| Compound | Space group | Case | Functional | Remark | Result |
|---|---|---|---|---|---|
| GaSeBr7 | Pc | [100] axis strained uniaxially by +2% | GW (G0W0 from PBEsol) | - | calculated energy band gap 3.73 eV |
| Ga2SeTe2 | Imm2 | - | DFT (PBEsol) | - | arithmetic mean of the Voigt and Reuss shear moduli 17.82 GPa; Young's modulus (Voigt–Reuss–Hill average) 43.96 GPa; Voigt-Reuss-Hill Poisson ratio ν_VRH 0.233; longitudinal sound speed in the polycrystalline material 3.065 km/s; polycrystalline shear wave velocity 1.808 km/s |
| NaMg2InSe4 | Ama2 | - | DFT (PBEsol) | - | mass per unit volume 3.716 g/cm3; mean nearest-neighbor separation 2.581 Å; length of lattice vector a 8.555 Å; unit cell dimension b 8.556 Å; c-axis length 12.27 Å |
| TiCo2NiSi5 | P3m1 | [11-20] axis strained uniaxially by +1.6% | DFT (r2SCAN) | - | electronic density of states near the Fermi level (within about 0.2 eV) 0.370 states/eV per atom; E_strain 2.235 meV/atom; applied uniaxial stress (σ > 0 for tension) 3.459 GPa |
| Co3Pt2 | P-3m1 | - | BEEF-vdW | - | electronic density of states near the Fermi level (within about 0.2 eV) 0.934 states/eV per atom; spin polarization near EF -41.34 %; largest local magnetic moment (spin contribution) 1.832 μ_B |
| Na2AlH5 | P4/mmm | - | DFT (PBEsol) | - | volume 12.0 Å^3/atom |
| La2P | I4/mmm | - | SevenNet-0 (machine-learned potential) | - | volume 27.6 Å^3/atom |
| antiperovskite Cu4N | Pm-3m | - | RPA@PBEsol | doubtful: it includes the strain energy of another functional's geometry | E_form 0.30 eV/atom |
| NbAuIn | P63/mmc | - | HISS | - | volume 18.5 Å^3/atom |
| La2CoPtC | P4/mmm | using the La2CoAuC cell parameters | MACE-MPA-0 (machine-learned potential) | - | second-order elastic constant C44 7.72 GPa; Voigt-Reuss-Hill Poisson ratio ν_VRH 0.364; longitudinal sound speed in the polycrystalline material 3.692 km/s; polycrystalline shear wave velocity 1.706 km/s; elastic Debye temperature θD 207.9 K |
| PbHOBr | P63mc | - | DFT (r2SCAN) | - | elastic Debye temperature θD 172.7 K |
| NbRuCoAl | Pmmm | - | DFT (r2SCAN) | without LO-TO splitting | highest phonon wavenumber at q = 0 (without LO–TO splitting) 356 1/cm |